Computed values

## Lu4Ti3O12 [No. 148], pressure: 8 GPa
rev-vdW-DF2 results
hole effective mass m_h* harmonically averaged over directions: 0.916 m₀

## Ba4Hf2ZrTiO12 [No. 107]
GGA-PBEsol results
remark: doubtful
hole effective mass m_h* harmonically averaged over directions: 1.227 m₀